monoclinic AsSeBr (P2$_{1}$/m)
functional: RPA@r²SCAN
E$_{form}$: -0.32 eV per atom

In3Al4P4As3 (R3m)
functional: mBEEF
E$_{form}$: -0.50 eV per atom

trigonal RhPt$_{2}$Ga$_{2}$ (P$\bar{3}$m1)
functional: r²SCAN+SOC
E$_{form}$: -0.57 eV per atom

rhombohedral In$_{2}$ZrN$_{2}$ (R$\bar{3}$m)
functional: HSE06+D3(BJ)
E$_{form}$: -0.62 eV per atom

cubic Pd$_{7}$Te (Fm$\bar{3}$m)
functional: DFT (LDA)
remark: doubtful: it includes the strain energy of another functional's geometry
E$_{form}$: -0.09 eV per atom

orthorhombic ordered In$_{0.75}$Ga$_{0.25}$As$_{0.75}$Sb$_{0.25}$ (Pmm2)
functional: DFT-HSE06
E$_{form}$: -0.31 eV per atom

alpha-calcium fluoride, starting from the Immm structure
functional: DFT-PBEsol
E$_{form}$: -3.97 eV per atom
observed: formation enthalpy = -1219.6 kJ/mol (fluorite, 298.15 K)

monoclinic NaZnSO$_{4}$F (C2/c)
functional: DFT-HSE06
E$_{form}$: -1.87 eV per atom

tetragonal MgHf$_{2}$Ti (P4/mmm)
functional: LAK
E$_{form}$: 0.07 eV per atom

tetragonal AuIn$_{2}$SbTe$_{2}$ (I$\bar{4}$m2)
functional: DFT-PBEsol
E$_{form}$: -0.13 eV per atom

TiNbCu2 (P4/mmm)
functional: r²SCAN+D3(BJ)
E$_{form}$: 0.02 eV per atom

scheelite-type barium molybdate
functional: DFT-PBEsol
E$_{form}$: -2.64 eV per atom
observed: formation enthalpy = -372.4 kcal/mol, or -2.691 eV/atom (298 K)

cubic IrZn$_{6}$ (Fm$\bar{3}$m)
functional: PET-MAD-S 1.6 (machine-learned potential)
E$_{form}$: -0.19 eV per atom

rhombohedral KAlSbH (R3m)
functional: WC
E$_{form}$: -0.38 eV per atom

monoclinic Ca$_{2}$ZrSnN$_{4}$ (P2/m)
functional: DFT-r2SCAN
E$_{form}$: -1.14 eV per atom

orthorhombic Nb$_{2}$RuMo (Pmmm)
functional: DFT-HSE06
remark: doubtful: it includes the strain energy of another functional's geometry
E$_{form}$: -0.16 eV per atom